At the r2SCAN-D4//PBE0-D3(BJ) level, gaseous RuI4 shows an energy of the quintet relative to the singlet of 15.3 kJ/mol and an E(triplet) − E(singlet) of 24.9 kJ/mol.